Calculated properties

r2SCAN+U gives CaCo₄O₅ in No. 4 an average volume per atom of 13 Å³/atom. HSE06 predicts that KNaSe2 in P63/mmc has a calculated min. direct gap of 1.55 eV. r²SCAN predicts that V₂Be₃Si in No. 166 has a net magnetic moment μ of 0.0 Bohr magnetons per atom. r²SCAN gives Tl₂SiCl₆ in No. 164 an ion-clamped dielectric constant (r²SCAN) of 3.77.